First-principles data

tetragonal MgMn2B2 (I4/mmm) | MACE-MPA-0 (machine-learned potential) | volume 10.5 Å³/atom
rhombohedral Pb4GeSe3Te2 (R-3m) | DFT-PBEsol | volume 28.8 Å³/atom
rhombohedral Rb2K2CdP2 (R-3m) | BEEF-vdW | volume 40.1 Å³/atom
Mg2SiGeO6 (P1), -0.75% uniaxial strain along [001] | PET-OMat-S (machine-learned potential) | volume 11.3 Å³/atom